DFT results

Compound, Space group, Theory, Result
TiSnO3, P-31c, r2SCAN, mass density 4.42 g/cm3; decomposition energy ΔEd (compound minus competing phases) 11 meV atom⁻¹; cohesive energy 5.84 eV atom⁻¹
Na4Al4Si19, I-43m, HSE06, computed smallest valence-to-conduction band separation at the same k-point 0.89 eV